With r2SCAN+SOC, we obtain for In_Al (5-fold site) in Al₆Pt₄Ca in P6̄m2 (substitution level 1/18) a DOS within ~0.4 eV of EF of 0.343 states/eV per atom. With vdW-DF2, we obtain for Sn₂ZrSc₃ in P4̄m2 a DOS within ~0.4 eV of EF of 0.885 states/eV per atom. Calculations on Co substituting for Ag in φ-AgIn2 in I4/mcm (1 in 8) with SG4 (remark: doubtful: the k-mesh, or the interpolation on it, may be too coarse) yield a DOS within ~0.4 eV of EF of 0.423 states/eV per atom. Calculations on neutral Znᵢ in Sn₂Zn₃Pt₂ in P6₃/mmc (42-site supercell) with HSE12s yield a DOS within ~0.4 eV of EF of 0.211 states/eV per atom. Calculations on Ti7VSi8 in Pmmm with HISS+SOC yield a DOS within ~0.4 eV of EF of 0.382 states/eV per atom. Calculations on SnMoTe4 in P-6m2 with HSE12s (remark: doubtful) yield a DOS within ~0.4 eV of EF of 0.335 states/eV per atom. Calculations on Co substituting for Ni in delta-Al3Ni2 in P-3m1 (1 in 18) with DFT-LDA yield a DOS within ~0.4 eV of EF of 0.296 states/eV per atom. Calculations on neutral Pd_In (4-fold site) in In₃ZnPd₄Ba₂ in C222 (30-site supercell) with r2SCAN meta-GGA yield a DOS within ~0.4 eV of EF of 0.447 states/eV per atom.